Simulation summary

formula & symmetry & system & lab value & theory & formation enthalpy [eV per atom] \\
\hline
La3Ni & Cmcm & - & La3Ni (Pnma): formation enthalpy = -52.1 kJ/mol & r2SCAN & -0.13 \\
YFe₂Ge₂ & I4/mmm, No. 139 & spin-paired calculation & - & r2SCAN & -0.27 \\
TaVSbTe₆ & P3, No. 143 & - & - & r²SCAN+rVV10 & -0.32 \\
SrAgNbO₄ & Imma, No. 74 & - & - & r2SCAN & -2.51 \\
1T-vanadium(IV) sulfide & - & - & - & r²SCAN+rVV10 & -1.04 \\
Mn2Pd2ZnAl & P4/mmm & - & - & r2SCAN & -0.51 \\
AuTaO4 & Pbcm & - & - & r2SCAN & -1.77 \\
Y₂Zn₂TaN₅ & Cm, No. 8 & - & - & r2SCAN & -1.14 \\
Sr₅V₆O₁₈ & Cmmm, No. 65 & spin-paired calculation & - & r2SCAN & -2.94 \\
Ta₂NO₇ & C2/m, No. 12 & - & - & r²SCAN+rVV10 & -1.97 \\
Mn₂VF₆ & P4₂/mnm, No. 136 & - & - & r²SCAN+U & -2.97 \\
Bi3O2SeSCl & I4mm & - & - & r2SCAN & -0.78 \\